First-principles data

compound & space group & system & functional & remark & result \\
\hline
the aqueous cleavage of the Si-As bond of SiF3-AsH2 (a cluster model of arsenic-doped silicon) by HF2⁻ & - & 3 further explicit waters, etchant at 1 mol/L, associative path & r2SCAN-D4/SMD//B3LYP-D4 & this method missed its lab check & G_rel of the 1st intermediate (adduct, T = 25 °C, referenced to separated reactants) -13.7 kJ mol⁻¹; G(TS2) − G(separated reactants) for the Si–F bond-forming and H-transfer step at 25 °C 5.4 kJ mol⁻¹; G_rel of intermediate 2 (adduct, 25 °C, reference: reactants at infinite separation) -14.0 kJ mol⁻¹; G(TS3) − G(separated reactants) at 25 °C for Si–As bond breaking with 2 H transfers -12.1 kJ mol⁻¹; Gibbs energy ΔG of the post-reactive complex relative to the reactants at infinite separation (25 °C) -120.6 kJ mol⁻¹ \\
hydroxylated monoclinic HfO2(-111) slab carrying 2.3 bridging and 2.3 terminal OH groups per square nanometer & - & band of the Mo-O stretch of O bonded to three Hf and Mo (mixed with the Mo-O stretch of OH bonded to Hf and Mo; Hf-O stretch of O bonded to three Hf and Mo; one mode per cell) at the reacting site after the step O-MoF5* + H2O → O-MoF4(OH)* + HF (earlier: MoF6 binds at O-H and loses F as HF), slab model with a cell area of 1.3 nm² & PBEsol & such values missed their lab check in r2SCAN+rVV10; other bonds also changed, which the equation doesn't show; the product may have lower forms & harmonic frequency 597 cm⁻¹ \\
MoP & P-6m2 & interstitial Pd & optB86b-vdW on r2SCAN geometries & not checked against measurements & dissolution energy of Pd, referenced to bulk Pd 5.00 eV \\
H3O⁺-mediated Hf–O bond hydrolysis in HfF3–OHf(OH)3 (HfO2 cluster model) in aqueous solution & - & 3 extra explicit H2O, [etchant] = 1 M, hydrolysis pathway & r2SCAN-D4/SMD//B3LYP-D4 & this method missed its lab check; the change with temperature is unreliable; the metal has fewer neighbors than in many solids, so may react far more easily than its film; the metal may hold too few waters; ωB97M-V's barriers on metals are below measured ones; forms with a further bridge, which can be much lower, were left out & common logarithm of the transition-state theory (TST) rate per bond per second in 1 molar etchant at 80 °C 3.0; common logarithm of the transition-state theory (TST) rate per bond per second in 1 molar etchant at 160 °C 4.8 \\
Sb substituting for Si at the coincidence interface of Si-terminated CoSi2(111) with N-terminated wurtzite AlN(000-1) & - & substituting on the most open Si site, one solute atom per 1.10 nm², matched at 9:13 surface cells, rotated by 13.9°, AlN strained by 0.7% and 0.7% & r2SCAN & not checked against measurements; an idealized interface, with no sites tried inside the AlN & bulk-to-segregation-site energy difference for the solute, substitutional in bulk CoSi2 as reference (negative = exothermic segregation) -1.18 eV \\
a-InGaZnO4 obtained at a quenching rate of 3 K ps⁻¹ & - & Zn atom (bonded to 4 O at 1.89 to 2.01 Å), pristine structure from quench run 6 & r2SCAN & such values missed their lab check; a learned potential made the glass; the sign means little, as η is near 1 & ⁶⁷Zn quadrupole coupling C_Q (eQV_zz/h) 16.9 MHz; η (EFG) 0.92 \\
GaN (10-10) (clean surface, in-plane strain −1.5%) & - & reaction NH3(g) → NH2* + H* (dissociative adsorption; NH2 goes to the Ga atom and H to the N atom) at two bonded surface atoms (bare Ga and bare N), 1.28 nm² simulation cell & RPBE//r2SCAN+rVV10 & not checked against measurements & binding energy before reaction (negative if bound) -1.08 eV; reaction energy relative to the separated reactants, product at the best site found -1.54 eV \\
alpha-Al2O3 & #167 & Ni at an interstitial site, spin-polarized, total moment 1 μB at charge state +3 and 2 μB at charge state +2 & HISS & the carrier changes its orbital on the way; from an extrapolated curve; such barriers missed their lab check, and real ones can be far lower & ΔE_b for hole capture, q = +2 (classical, from potential energy curves along the configuration coordinate) 0.06 eV \\
gaseous Cr(CO)5(N2) & - & name: pentacarbonyl(dinitrogen)chromium & binary-encounter-Bethe (BEB) theory on G0W0 levels//ωB97X-D3(BJ) & not checked against measurements & total electron ionization (EI) cross-section maximum 22.0 Å²; position of the maximum in the electron ionisation cross-section 94 eV \\
Cu(Me-amd) + O → Cu(CH3NC(CH2)NCH3) + OH in the gas phase & - & Me-amd: N,N'-dimethylacetamidinate & transition-state theory with Eckart tunneling on PW6B95-D3(BJ)//ωB97X-D3(BJ) & not checked against measurements; in ωB97M-V at 300 °C it's limited by collisions, so only an upper bound; overstated, as the saddle lies below the reactants; the pair may be trapped as a complex & base-10 logarithm of the limiting high-pressure rate constant k_∞ in cm³ molecule⁻¹ s⁻¹ at 100 °C -9.2; base-10 logarithm of the limiting high-pressure rate constant k_∞ in cm³ molecule⁻¹ s⁻¹ at 200 °C -9.2; base-10 logarithm of the limiting high-pressure rate constant k_∞ in cm³ molecule⁻¹ s⁻¹ at 300 °C -9.1; base-10 logarithm of the limiting high-pressure rate constant k_∞ in cm³ molecule⁻¹ s⁻¹ at 400 °C -9.1 \\
the reaction IrCp(CO)2* → Ir(CO)2* + (Cp)* on Ir(111) precovered with 1.9 (Cp) per nm² & - & 1.61 nm² cell & optB88-vdW//rev-vdW-DF2 & the same calculation in rev-vdW-DF2 missed its lab check on clean surfaces' barriers; an adsorbate's ring lies on the surface, and has nearly left its metal; the layer has a lower arrangement that the search missed & E_a from the adsorbed reactant 0.57 eV \\
additional Cl atom in a-Ti42C17N41 & - & averaged over structural models, ZPE neglected & RPBE on rescaled r2SCAN geometries & not checked against measurements; the glass itself settled at a saddle, which makes this unsure; a site's energy may be too low, if the glass itself settled; a most stable site has a host atom moved to another place, and a lower one may have been missed; an unconverged hop may be higher; leaves out a cell with no converged saddle; for H in metallic glasses such barriers are mostly above the measured ones; a learned potential made the glass & activation energy for diffusion 3.99 eV \\
2×1-reconstructed Ge(100) with each dimer atom terminated by one H & - & reaction Ge-H* + SiH2(NEt2)2 → Ge-NEt2* + SiH3(NEt2) (ligand's swap with surface hydrogen), 1.28 nm² simulation cell & ωB97M-V//r2SCAN+rVV10 & not checked against measurements; a lower path may exist & barrier height referenced to the adsorbed state 1.67 eV; E_TS − E(separated reactants) 0.89 eV; reverse barrier height with respect to the products in their adsorbed state 0.98 eV; overall barrier height, largest energy difference between any state and a later, higher one, counting desorption 1.67 eV \\
clean (100)-oriented TiN surface & - & Cl atom (bonded to Ti of the surface) of the adsorbed product of the step ZrCl4 → ZrCl3* + Cl*, adsorbed at a surface density of 0.86 × 10¹⁴ per cm² & r2SCAN ΔSCF on r2SCAN+rVV10 geometries & its lab check passed, but had no case like this; the product may have lower forms & binding energy of the Cl 2p3/2 photoemission line (zero at the Fermi level, calibrated using one measured line) 198.07 eV \\
amorphous In-Ga oxide (In:Ga = 1:1) & - & Ga atom (bonded to 4 O; to 5 O without the defect; 2.41 Å from the defect) at an O vacancy (charge 0; the missing O was bonded to 3 In and 1 Ga; nearest metals In at 1.6 Å, In at 2.0 Å, Ga at 2.4 Å, In at 2.4 Å and In at 3.7 Å) & HSE06 on r2SCAN geometries & such values missed their lab check; a learned potential made the glass & ⁷¹Ga C_Q 27.5 MHz \\
decomposition of Rh(CH2CHCH2)(CO)2* to Rh(CH2CHCH)(CO)2* + H* over Al/Rh-terminated RhAl(110) in the presence of coadsorbed CH3 (5.9 nm⁻²) & - & periodic surface cell of 1.01 square nanometres & harmonic transition-state theory on optB88-vdW//rev-vdW-DF2 & the same calculation in rev-vdW-DF2 missed its lab check on clean surfaces' barriers; the barrier may be too high, as the path starts above the reactants' lowest state; the layer rearranges into a higher form than its reference, and a lower one may exist; may be too fast, as any rise to the separated fragments isn't counted & log10 k_f(200 °C) in s⁻¹ -4.3; log10 k_f(300 °C) in s⁻¹ -1.2; log10 k_f(400 °C) in s⁻¹ 1.0; base-10 logarithm of the reaction probability per incident gas molecule at 300 °C, if not blocked by the layer -3.2 \\
cubic Y2O3 & Ia-3 & interstitial H next to interstitial O, charge 0, spin 1/2, about C1 symmetry, nucleus: Y with 7 O at 2.25 to 2.38 Å, 2.26 Å from the atom with the most spin & r2SCAN on HSE06 geometries & this charge is never the stable one; the isotropic part lacks core polarization & ⁸⁹Y isotropic hyperfine coupling constant 6.54 MHz; anisotropic ⁸⁹Y hyperfine parameter b (A∥ = a + 2b) -0.52 MHz \\
gaseous La(NH2)(OEt)2⁻ & - & doublet, anion of: amidodiethoxolanthanum & ωB97X-D3(BJ) & - & zero-point energy 4.378 eV \\
3C-SiC & - & Fe at the Si position, 3C polytype, charge -1, spin 5/2, about Td symmetry, nucleus: Si with 4 C at 1.88 to 1.89 Å, 4.35 Å from the atom with the most spin, mean of 6 alike & DD-PBE0 on HSE06 geometries & the isotropic part lacks core polarization & ²⁹Si Fermi contact term -0.17 MHz; b(²⁹Si) (A∥ = a + 2b) -0.18 MHz \\
gaseous RhCp(CO)(CNMe) & - & name: carbonyl(cyclopentadienyl)(methyl isocyanide)rhodium & binary-encounter-Bethe (BEB) theory on G0W0 levels//ωB97X-D3(BJ) & not checked against measurements & Maxwellian electron-impact ionization rate coefficient at T_e = 2 eV 2e-15 m³/s; Maxwellian electron-impact ionization rate coefficient at T_e = 3 eV 1.1e-14 m³/s; Maxwellian electron-impact ionization rate coefficient at T_e = 5 eV 5.2e-14 m³/s; Maxwellian electron-impact ionization rate coefficient at T_e = 10 eV 2.3e-13 m³/s \\
TaN & P-62m & interstitial Os & PBEsol on r2SCAN geometries & not checked against measurements; may not be converged with the cell's size & dissolution energy of Os, referenced to bulk Os 8.86 eV \\
alpha-cristobalite SiO2 (101) surface carrying 4.9 × 10¹⁴ single silanols/cm² & - & band of the bend of OH bonded to Hf (the higher in wavenumber of 2 such; one mode per cell) at the reacting site after the step O-Hf(NEtMe)(OH)2* + H2O → O-Hf(OH)3* + HNEtMe (earlier: Hf(NEtMe)4 binds at O-H and loses NEtMe as HNEtMe, then H2O replaces the grafted group's NEtMe with OH, releasing HNEtMe (twice)), slab model with a cell area of 1.6 nm² & rev-vdW-DF2 & such values missed their lab check in r2SCAN+rVV10; the product may have lower forms; less sure, as it couples to atoms that were held & harmonic frequency 738 cm⁻¹ \\
polar orthorhombic Hf0.5Zr0.5O2(111) thin film (space group Pca2_1) with iridium (111) top and bottom electrodes shorted together & - & 6 cation planes thick, ordered alloy, fcc Ir strained to fit the film, abrupt single-domain model, polarization counted from cubic fluorite, with 1/2 O added for each outermost cation at its top interface & r2SCAN+rVV10 & not checked against measurements; such voltages were far off in lab checks, mostly with the wrong sign & built-in voltage (Φ_Bn,top − Φ_Bn,bottom)/q at D = 0 0.54 V \\
pristine rhodium (111) substrate & - & Si atom (in SiH; bonded to H, and to 3 Rh of the surface) of reacted SiH2 (split into SiH (on Rh) and H (on Rh)), adsorbed at a surface density of 1.01 × 10¹⁴ per cm² & RPBE ΔSCF on r2SCAN+rVV10 geometries & not checked against measurements; other products may be lower & Si 2p3/2 BE shift from Si with 2 bonded H neighbors in SiH2 vapor (WF of the adsorbate-free surface added) -4.23 eV \\
wet-etch step in which aqueous HF2⁻ and NH4⁺ together break the W-O bond of the WO3 model WO2(OH)-OWO2OH & - & 3 additional explicit water molecules, 1 M preassociated etchant, incoming ligand binds to the metal first & ωB97M-V/SMD//B3LYP-D4 & this method missed its lab check; the vibrations don't confirm a saddle; the metal has fewer neighbors than in many solids, so may react far more easily than its film; the metal may hold too few waters; ωB97M-V's barriers on metals are below measured ones; forms with a further bridge, which can be much lower, were left out & gas-phase electronic contribution to the activation free energy at 25 °C 127.4 kJ mol⁻¹; continuum solvation contribution to the Gibbs energy of activation at 25 °C -60.9 kJ mol⁻¹; zero-point energy contribution to the Gibbs free energy of activation at 25 °C -7.0 kJ mol⁻¹; thermal correction to ΔH‡ at 25 °C (ZPE not included) 0.5 kJ mol⁻¹; −TΔS contribution to ΔG‡ at 25 °C -4.9 kJ mol⁻¹ \\
bare NiAl(110) & - & ordered monolayer of C6H6O (R-OH → RO* + ½ H2, R = phenyl), 3.46 molecules per nm², 2 per cell & r2SCAN+rVV10 on rev-vdW-DF2 geometries & not checked against measurements & reaction energy per molecule relative to the uncoated surface and gas-phase molecules (negative = favorable) -1.05 eV; work function of the surface without the monolayer 4.86 eV \\
reaction Mo((CH3)3CN)2(N(CH3)2)2(g) + 2/3 Si3H8(g) → MoSi2(s) + 2 (CH3)3CNH2(g) + 2 CH3NCH2(g) + 5/3 H2(g) & - & - & RPBE//rev-vdW-DF2 & this method missed its lab check, putting depositions too far uphill & electronic energy of reaction -1.23 eV; free energy of reaction, ΔG_r, at 200 °C and a partial pressure of 1 bar for each gas -3.69 eV; free energy of reaction, ΔG_r, at 300 °C and a partial pressure of 1 bar for each gas -4.19 eV; free energy of reaction, ΔG_r, at 400 °C and a partial pressure of 1 bar for each gas -4.69 eV \\
bare RuAl(110) & - & ordered monolayer of the alkyne C8H6 (R-C≡CH → RCC* + ½ H2, R = phenyl), 3.99 molecules per nm², 2 per cell & BEEF-vdW on rev-vdW-DF2 geometries & this kind of calculation missed its lab check; r2SCAN+rVV10's magnetism here may be an artefact; such changes were mostly too negative & coating-induced work function change -1.08 eV \\
CdTe & - & Te-site vacancy, net charge 0 e & r2SCAN & such values missed their lab check, which had only other elements & initial-state contribution to the Cd 3d XPS binding-energy shift from the pristine crystal, averaged over 2 atoms 2.0 Å from the defect centre -0.23 eV; initial-state contribution to the Cd 3d XPS binding-energy shift from the pristine crystal, averaged over 2 atoms 3.4 Å from the defect centre 0.41 eV; initial-state contribution to the Te 3d XPS binding-energy shift from the pristine crystal, averaged over 2 atoms 4.3 Å from the defect centre -0.04 eV; initial-state contribution to the Te 3d XPS binding-energy shift from the pristine crystal, averaged over 4 atoms 4.5 Å from the defect centre -0.18 eV; initial-state contribution to the Te 3d XPS binding-energy shift from the pristine crystal, averaged over 6 atoms 4.7 Å from the defect centre 0.14 eV \\
amorphous Ga-Zn-O with Ga:Zn = 5:1 & - & O atom (bonded to 3 Ga; 2.82 Å from the defect) at an O vacancy (charge 0; the missing O was bonded to 2 Ga and 1 Zn; nearest metals Ga at 1.4 Å, Ga at 1.6 Å, Zn at 2.3 Å, Ga at 2.8 Å and Ga at 3.2 Å) & r2SCAN & such values missed their lab check; a learned potential made the glass & ¹⁷O quadrupolar coupling constant C_Q 5.18 MHz; η (EFG) 0.32 \\
an extra H atom in amorphous Ru72B28 & - & mean over cells, without zero-point energy & RPBE on rescaled r2SCAN geometries & the same calculation in r2SCAN missed its lab check on diffusion barriers; a learned potential made the glass & lowest site solution energy per atom referenced to gaseous H2 0.17 eV \\
tetragonal InAlP2 & #115 & Na at the In position, at the chemical-potential limit giving the lowest formation energy, Δμ(Na) = -0.73 eV, Δμ(In) = -0.47 eV (elemental references) & r2SCAN with HSE06 band edges & not checked against measurements & E_form at the VBM (q = 0) 3.11 eV; E_form at the VBM (q = -1) 3.40 eV; E_form at the VBM (q = -2) 4.38 eV; formation energy with the Fermi level at midgap 2.11 eV \\